Task: estimate the rev-vdW-DF2 result for the band of the bend of OH bonded to Si (mixed with the Si-O stretch of OH bonded to Si; motion of the slab's own bonds; one mode per cell) at the reacting site after the step O-HfBr3* + H → O-HfBr2* + HBr (earlier: HfBr4 binds at O-H and loses Br as HBr) on low-cristobalite SiO$_2$(101) (single-silanol coverage: 4.9 nm⁻²) (computational cell 1.6 nm² in area) (remark: such values missed their lab check in r2SCAN+rVV10; the product may have lower forms).
Answer: harmonic vibrational frequency 903 1/cm